[r2SCAN+rVV10] tetragonal ZnBeSe2 (I-42d), temperature: 300: phonon thermal conductivity along the c axis at 300 K from r2SCAN Boltzmann transport calculations = 18.14 W m-1 K-1
[r2SCAN] orthorhombic TlGaAl2S5 (Pna21), temperature: 300: phonon thermal conductivity along the c axis at 300 K from r2SCAN Boltzmann transport calculations = 0.60 W m-1 K-1
[r2SCAN] tetragonal ErLuH2O2 (P-4m2), temperature: 300, grain: 20: phonon thermal conductivity along the c axis at 300 K from r2SCAN Boltzmann transport calculations = 29.53 W m-1 K-1
[r2SCAN] rhombohedral Sn3GeTe4 (R3m), temperature: 300: phonon thermal conductivity along the c axis at 300 K from r2SCAN Boltzmann transport calculations = 0.77 W m-1 K-1